Simulation summary

We ran r2SCAN+D3(BJ) on monoclinic Nb2PdS6 (No. 12) (uniaxial strain ∥ [010]: -2%) and found that its lattice constant a is 11.86 Å, its lattice constant b is 3.210 Å, its lattice constant c is 9.976 Å, its density is 4.697 g/cm³, its mean distance to the nearest neighbour is 2.397 Å and its shortest distance from Pd to its first shell of neighbours is 2.332 Å. When rhombohedral C (No. 166) (uniaxial strain ∥ [0001]: -0.5%) is calculated with r2SCAN+rVV10, the lattice constant a is 2.455 Å, the lattice constant c is 20.39 Å, the density is 2.248 g/cm³, the mean distance to the nearest neighbour is 1.418 Å, the shortest distance from C to its first shell of neighbours is 1.418 Å and the longest distance from C to its first shell of neighbours is 1.418 Å. In experiments on unstrained C (fcc), the density is 3.515 g/cm³.